Computed values

formula; case; method; result
gaseous W(O)Et4; name: tetraethyloxotungsten; ωB97M-V//ωB97X-D3(BJ); "change in the cation's energy on relaxing from the neutral's geometry (the cation is rearranged) -1.81 eV; change in the anion's energy on relaxing from the neutral's geometry -1.12 eV"
gaseous SiCl3(hmds); name: (bis(trimethylsilyl)amino)trichlorosilane; ωB97M-V//ωB97X-D3(BJ); change in the cation's energy on relaxing from the neutral's geometry -0.57 eV
gaseous PdF(hfac); name: fluoro(hexafluoroacetylacetonato)palladium; ωB97M-V//ωB97X-D3(BJ); "change in the cation's energy on relaxing from the neutral's geometry -0.34 eV; change in the anion's energy on relaxing from the neutral's geometry -0.67 eV"
gaseous BMe2(acac); name: (acetylacetonato)dimethylborane; ωB97M-V//ωB97X-D3(BJ); "change in the cation's energy on relaxing from the neutral's geometry -0.62 eV; change in the anion's energy on relaxing from the neutral's geometry -0.27 eV"